Computed values

4H-carborundum in P6₃mc, no. 186, nearest-neighbor Ga_Si–Be_Si pair, 4H polytype, charge 0, spin 1/2, on the hexagonal site of Si and the hexagonal site of Si, about C1 symmetry, nucleus: C with 4 Si at 1.87 to 1.91 Å, 3.06 Å from the atom with the most spin | r2SCAN on HSE06 geometries (remark: not fully relaxed; probably depends on the cell's size; in a test radical the isotropic part was over 25% off the all-electron value) | ¹³C Fermi contact term a 9.79 MHz | axial component b of the carbon-13 hyperfine tensor (A∥ = a + 2b) 5.62 MHz
cubic carbon (C) in Fd3̄m, no. 227, nearest-neighbor Be_C–Al_C pair, charge 0, spin 1/2, about Cs symmetry, nucleus: C with 4 C at 1.53 to 1.55 Å, 2.41 Å from the atom with the most spin | HSE06 hybrid DFT | ¹³C Fermi contact term a 16.5 MHz | axial component b of the carbon-13 hyperfine tensor (A∥ = a + 2b) 4.36 MHz | spin density integrated over the atom's Voronoi cell 0.031 electrons | s-orbital spin population in the atom's PAW sphere 0.003 electrons | spin-up minus spin-down p occupation in the atom's PAW sphere 0.022 electrons